DFT results

crystal & symmetry & system & method & substitution energy [eV] \\
\hline
RbKCl$_{2}$ & P4/mmm & Cu$_{\mathrm{K}}$ defect, 1 out of 8 & DFT-LDA & 4.0 \\